crystal & space group & system & functional & remark & result \\
\hline
shorted ferroelectric capacitor whose RuO₂(110) electrodes meet the P4mm BaTiO₃(001) film with their O planes & - & 11 cation planes thick, ending in BaO, rutile RuO2 strained to fit the film, single domain, polarity named as it started, at the interface that the polarization points away from & r2SCAN+rVV10 & not checked against measurements; the film didn't stay uniform, so its phase and any polarization are only the starting ones; an interface reacted & surface density of contacts between the film's Ba and the electrode's Ru 24.2 per nm²; length of the shortest contact between barium in the film and ruthenium in the electrode 3.27 Å; average Ba(film)–Ru(electrode) contact distance 3.88 Å \\
B4C & Cm & interstitial K & r2SCAN with HSE06 band edges & a lower state may be missing; the carriers may be the host's own & zero-phonon transition energy for hole capture by the q = 0 defect 2.60 eV; Franck-Condon shift dFC for capture of a hole by a center of charge 0 0.34 eV; mean energy of the phonons coupled to hole capture by a centre of charge 0 75 meV; lower bound to the Huang-Rhys S factor for hole capture at a centre in charge state 0 4.5; classical hole capture barrier (q = 0) 3.77 eV; emission bandwidth at 300 K for hole capture by a center of charge 0 0.40 eV \\
β-Ga₂O₃ & C2/m, no. 12 & Ca at the Ga position, charge 0, spin 1/2, on the Ga site with 6 O at a mean 2.00 Å, about C1 symmetry, nucleus: Ga with 4 O at 1.81 to 1.91 Å, 1.91 Å from the atom with the most spin & r2SCAN on HSE06 geometries & - & ⁶⁹Ga quadrupole coupling constant 32.6 MHz; Voronoi spin population of the atom -0.006 electrons \\
diamond (C) & - & substitutional Mg atom paired with a substitutional Al atom, ground-state structure at each charge state q & DFT (r2SCAN) & - & (+1/0) CTL above the VBM 0.38 eV; rate of change with pressure of ET − EV for the (+1/0) level -3 meV/GPa; d[EC − ε(+1/0)]/dP 8 meV/GPa \\
the reaction CoCl2* → CoCl* + Cl* on Co/Si-terminated CoSi(100) precovered with 20.5 Co per nm² & - & 1.17 nm² cell & optB88-vdW//rev-vdW-DF2 & the same calculation in rev-vdW-DF2 missed its lab check on clean surfaces' barriers & Ea,rev (from separately adsorbed products) 0.13 eV; transition-state energy relative to the gas-phase reactant -4.21 eV; ΔETS relative to the clean surface (gas-phase reference for both) -1.00 eV \\
gallium zinc oxide (amorphous, 1 Ga per 5 Zn) & - & O atom (bonded to 1 Ga and 3 Zn at 1.87 to 2.28 Å), pristine, quenched model 6 & DFT (r2SCAN) & such values missed their lab check; a learned potential made the glass & NQCC C_Q for ¹⁷O 3.27 MHz; quadrupole asymmetry parameter η 0.67 \\
monoclinic ZrO2(010) between TiN(001) electrodes with 5.5 more O per nm² & - & O vacancy (4.2 Å into the monoclinic ZrO2(010) from the electrode's outer plane; nearest its centre are O at 1.6 Å, Zr at 2.2 Å and Zr at 2.3 Å) in a stack & PBEsol on r2SCAN geometries & atoms' shifts narrowly missed their lab check; one small model of the interface & initial-state contribution to the defect-induced O 1s binding-energy shift ΔEB, averaged over 2 atoms at a distance of 3.6 Å from the defect center 0.10 eV; initial-state contribution to the defect-induced O 1s binding-energy shift ΔEB, averaged over 2 atoms at a distance of 3.7 Å from the defect center 0.01 eV \\
cubic ZnO (110) slab model (rock salt, Fm-3m, 10 cation layers, no substrate) & - & 2×2 lateral supercell (A = 51 Å²), top and bottom surfaces each carrying 3 H₂O & PBEsol on r2SCAN+rVV10 geometries & the same calculation in r2SCAN+rVV10 missed its lab check & surface energy σ (mean of both faces, relative to the crystal and free H2O at 0 K) -0.04 J m⁻²; [E(slab + n H₂O) − E(bare slab) − n E(H₂O)]/n -1.756 eV \\
MgO & - & Li at the Mg position paired with Ga at the Mg position, ground-state structure at each charge state q & DFT (r2SCAN) & not checked against measurements & relaxation volume ΔV_rel of the 0 charge state -2.0 Å³; lowest (most negative or least positive) strain derivative of the formation energy among defect orientations, (001) biaxial tension, q = 0 27 meV/%; max. slope of formation energy vs. (001) biaxial tensile strain across orientational variants of the defect, charge 0 35 meV/%; minimum ∂E_form/∂ε over orientations, uniaxial tension along [110] with lateral relaxation, charge state 0 13 meV/%; rate of change of the formation energy with uniaxial-stress tensile strain along [110], q = 0, highest value over orientations 20 meV/% \\
ZrN & Fm3̄m, no. 225 & sulfur atoms randomly occupying nitrogen lattice sites, 24% of N sites, equivalent to 12.0 per 100 total lattice sites & DFT (PBEsol) & - & g(EF), electronic density of states per atom at the Fermi level 0.37 states/(eV atom) \\
SiHCl₃ adsorbed on the N(CH₃)₂-precovered Si-terminated NbSi₂(101̄2) surface (3.9 N(CH₃)₂/nm²) & - & slab cell with a surface area of 1.53 nm² & optB88-vdW//rev-vdW-DF2 & the same calculation in rev-vdW-DF2 missed its lab check on clean surfaces & chemisorption or physisorption energy (negative if bound) -0.55 eV \\
Al(CH₃)₂Cl* dissociation to Al(CH₃)Cl* + CH₃* on Rh-precovered RhAl(110) (Al/Rh termination, 15.8 Rh adatoms nm⁻²) & - & slab cell with a surface area of 1.01 nm² & harmonic transition-state theory on r2SCAN+rVV10//rev-vdW-DF2 & the same calculation in rev-vdW-DF2 missed its lab check on clean surfaces' barriers; an adsorbed state may be short-lived; it may split as it lands; no saddle, as the path falls straight to the products; may be too fast, as any rise to the separated fragments isn't counted & log10 of the forward rate coefficient in s⁻¹ at 200 °C 12.7; log10 of the forward rate coefficient in s⁻¹ at 300 °C 12.6; log10 of the forward rate coefficient in s⁻¹ at 400 °C 12.5 \\
(V_N + 2H) defect near the interface of Si₂N₂O with the Si(001) substrate & - & located in Si, interface 1 at a distance of 0.2 Å & DFT (r2SCAN) & one site in one model; the defect moves or rebonds away from this site; the passivant doesn't stay bonded at the defect; not checked against measurements & binding energy (positive if bound) relative to 2 separate atoms of interstitial H 4.5 Å into the amorphous Si2N2O (Fermi level at the VBM of Si) -1.48 eV \\
Mg/W co-doped zinc-blende GaN (6.25% Mg and 2.08% W, as fractions of cation sites) & - & 0 GPa, Ga₄₄Mg₃WN₄₈ quasirandom supercell, single configuration & r2SCAN+rVV10 & not checked against measurements & energy difference from the wurtzite phase, E − E_wurtzite 8.3 meV per formula unit \\
(101)-oriented α-cristobalite SiO₂ with 4.9 single surface silanol groups per square nanometer & - & etch step (*O)3SiCl + H2O(g) → (*O)2SiCl(OH) + *OH (H2O breaking the Si-O back bond), A_cell = 1.63 nm² & rev-vdW-DF2//r2SCAN+rVV10 & not checked against measurements & energy change on adsorption of the intact reactant (negative if bound) -0.70 eV \\
SiO₂ on Si₀.₇₅Ge₀.₂₅(110) pseudomorphic to Si & - & Si dangling bond (backed by three Si, a centre of the Pb family) near the interface, 0.7 Å into the Si0.75Ge0.25 from interface 2, total charge 0, reaction: Si-H + HF → Si-F + H2 & hybrid DFT (HSE06) & one path at one site in one model; an end point may not be fully relaxed; the path dips below its start; not checked against measurements & Ea (forward) 1.42 eV \\
one antimony atom incorporated on the ruthenium sublattice of RuAl at 2.1 Å below the Al/Ru-terminated (110) face & - & - & rev-vdW-DF2 & this method missed its lab check on pure metals & substitution energy of Sb for Ru (Sb referenced to gas-phase SbH₃ minus 3/2 H₂, Ru to solid Ru) -0.42 eV; segregation energy E_seg with respect to the same type of site at a depth of 4.2 Å (negative if this site is favoured) -0.70 eV \\
β-Si₃N₄(0001) surface terminated with 6.0 NH₂ and 6.0 NH per nm² & - & band of the rock of CH3 bonded to Si (the higher in wavenumber of 2 such; 2 modes per cell) at the reacting site after the step N-H* + SiMe3(NMe2) → N-SiMe2(NMe2)* + CH4, 1.5 nm² per periodic cell & DFT (PBEsol) & not checked against measurements; the product may have lower forms & surface-normal component of the infrared intensity per cell 22 km/mol \\
Ti(CH₃O)₂F₂ + CH₃OH → Ti(CH₃O)₃F + HF protolysis transition state in the gas phase & - & on the singlet surface & ωB97X-D3(BJ) & - & forming H–F bond length 1.11 Å; Mayer bond order between the bond-forming H and F atoms 0.54 \\
amorphous multicomponent oxide with In, Ga and Zn cations in a mole ratio of 2:1:3 & - & Zn atom (bonded to 4 O; 2.48 Å from the defect) at an O vacancy holding two H (charge +2; as one H on metal and a hydroxyl; the missing O was bonded to 3 In and 1 Zn; nearest metals In at 2.0 Å, Zn at 2.3 Å, In at 2.4 Å, In at 2.8 Å and Zn at 2.8 Å) & HSE06 on r2SCAN geometries & such values missed their lab check; a learned potential made the glass & C_Q (e²qQ/h) of ⁶⁷Zn 18.4 MHz \\
Si & - & Cr interstitial defect paired with a substitutional B atom, charge +1, Cs but nearly C3v symmetry, local vibrational mode: the highest of 2 & DFT (r2SCAN) & a nearby empty level may soften the modes too much & harmonic vibrational frequency shift on substituting ¹⁰B for the defect's ¹¹B 28.0 cm⁻¹; change in harmonic wavenumber when one silicon-28 atom 2.08 Å from the defect's boron is replaced by silicon-30 -1.9 cm⁻¹ \\
hexagonal La₂O₃ & P3̄m1, no. 164 & vacant O site paired with N at the O position, charge 0, spin 1/2, on the O site with 6 La at a mean 2.73 Å and the O site with 4 La at a mean 2.39 Å, about Cs symmetry, nucleus: La with 6 O at 2.36 to 2.85 Å and 1 N at 2.41 Å, 5.49 Å from the atom with the most spin & r2SCAN on HSE06 geometries & the isotropic part lacks core polarization & A_iso(¹³⁹La) 13.1 MHz; anisotropic ¹³⁹La hyperfine coupling constant b (A∥ = a + 2b) 0.13 MHz \\
GaSb & - & Fe interstitial defect & DD-RSH-CAM & an unsure finite-size correction; a lower state may be missing; spin-orbit coupling matters here, and is left out; less sure for a partly filled d or f shell; this method missed its lab check & (+2/+1) CTL above the VBM 0.36 eV; (+2/+1) CTL below the CBM 0.66 eV \\
polar orthorhombic (Pca21) ZrO2 with Na on 6.25% of the cation sites and compensating vacancies on 4.69% of the O sites & - & stress-free, one quasi-random Zr30Na2O61 cell & DFT (LDA) & - & average clamped static dielectric constant 25.9; low-frequency dielectric constant along [100], the long axis, at constant strain 21.8; κ along b (static, fixed strain) 25.3; ε33^S (static, polar axis c) 30.4 \\
gaseous SrCl & - & name: strontium monochloride & binary-encounter-Bethe (BEB) theory on G0W0 levels//ωB97X-D3(BJ) & this method missed its lab check & total electron-impact ionization cross section at the peak 9.41 Å² \\
bare anatase TiO2(101) & - & ordered monolayer of the alcohol C10H5F17O (R-OH → RO* + H*, R = 1H,1H,2H,2H-perfluorodecyl, H* on a surface anion), 3.45 molecules per nm², 2 per cell & BEEF-vdW on rev-vdW-DF2 geometries & not checked against measurements; protons moved, so the layer isn't quite the equation's product & per-molecule reaction energy ΔEr (from the uncoated surface and gaseous reactant, ΔEr < 0 favorable) -1.64 eV \\
rutile SnO2 & P42/mnm & N on O's site next to Sb on Sn's site, charge +1, spin 1/2, about Cs symmetry, nucleus: Sb with 5 O at 1.98 to 2.01 Å and 1 N at 2.07 Å, part of the defect, 2.07 Å from the atom with the most spin & DD-PBE0 on HSE06 geometries & the isotropic part lacks core polarization & ¹²¹Sb isotropic hyperfine parameter a -242 MHz; b(¹²¹Sb) (hyperfine convention A∥ = a + 2b) -9.36 MHz \\
the reaction Cu(Me-amd)* → Cu* + Me-amd* on Al-terminated θ-CuAl2(001) precovered with 2.7 CH3CH(CH2)CH3 per nm² & - & 1.46 nm² cell, Me-amd: N,N'-dimethylacetamidinate & rev-vdW-DF2 & the saddle has no imaginary mode on a rigid slab; the surface itself rearranges; the search may have missed a lower arrangement of the layer & Cu–N distance in the transition state, breaking bond 2.40 Å; q_Bader(ads) at the TS -1.90 e; ΔZPE‡ (forward) -0.01 eV \\
monoclinic ZrO₂ & - & Y at the Zr position paired with Si at the Zr position, charge 0, spin 1/2, about C1 symmetry, nucleus: Zr with 7 O at 2.05 to 2.22 Å, 2.19 Å from the atom with the most spin & DD-PBE0 on HSE06 geometries & a lower, rearranged state exists; the sign means little, as η is near 1 & ⁹¹Zr nuclear quadrupole coupling constant (NQCC) -29.7 MHz \\
In₂O₃ (amorphous) & - & O atom (bonded to 4 In; 3.04 Å from the defect) at an O vacancy holding one H (charge +1; as H on metal; the missing O was bonded to 4 In; nearest metals In at 2.1 Å, In at 2.1 Å, In at 2.4 Å, In at 2.5 Å and In at 3.5 Å) & HSE06 on r2SCAN geometries & such values missed their lab check; a learned potential made the glass & NQCC C_Q for ¹⁷O 1.37 MHz \\
scandium- and chlorine-doped tetragonal ZrO₂ (space group P42/nmc) with Sc on 3.12% of the cation sites and Cl on 1.56% of the anion sites & - & 0 GPa, Zr₃₁ScO₆₃Cl quasirandom supercell, single configuration & DFT (PBEsol) & the same calculation in r2SCAN+rVV10 missed its lab check & ΔE relative to the polar Pca2_1 phase 37.6 meV per formula unit \\
indium zinc oxide (amorphous, 1 In per 5 Zn) & - & O atom (neighbours Zn at 1.97 Å (which has 5 O), Zn at 2.02 Å (4 O), Zn at 2.05 Å (4 O), Zn at 2.15 Å (5 O)), defect-free quenched configuration #3, spectral broadening 1 eV, measured ZnO peak used as the energy calibration standard & r2SCAN with half a core hole & such values missed their lab check; a learned potential made the glass & O K-edge XANES onset energy at σ = 0.25 Mb 531.36 eV; E_centroid (O K-edge XAS, 528–548 eV) 538.78 eV; position of the 1st of 4 absorption peaks at the O K edge 533.9 eV; absorption peak position E_peak at the O K edge (peak 2 of 4) 536.4 eV; position of the 3rd of 4 oxygen K-edge X-ray absorption peaks 539.1 eV; photon energy of the 4th of 4 absorption maxima at the oxygen K edge 541.3 eV \\